First-principles data

PET-OMAD-S (machine-learned potential) predicts that TlBiTe2 [R-3m] (remark: without LO-TO splitting) has a highest-frequency Γ mode without LO–TO splitting of 112 cm-1.
PBE+D3(BJ) predicts that AlN (under 1.5 GPa pressure) has a CBM effective mass of 0.31 m0.